Calculations on the (001) surface of Cs2MnSnTe4 (Fddd) (ending in Cs over 2 Te) with r2SCAN+rVV10 yield an outward relaxation of surface Cs atoms relative to the slab center of -0.02 Å.
With hybrid DFT (HSE06), we obtain for diffusion of interstitial Na in wurtzite aluminum nitride (P6_3mc) (+1 charge state) (remark: r2SCAN's barrier changed by +0.40 eV from the smaller supercell to the larger, so it may not be converged in the cell's size) a migration energy in the (0 0 1) plane of 1.34 eV.